Simulation summary

When Ag diffusion in the fcc Rh matrix, away from grain boundaries is calculated with RPBE (remark: the same calculation in r2SCAN missed its lab check), the energy penalty for substitutional occupancy by Ag relative to its most stable state there is 0.00 eV and the energy of the Ag_Rh–V_Rh pair relative to the most stable Ag state there is 1.50 eV.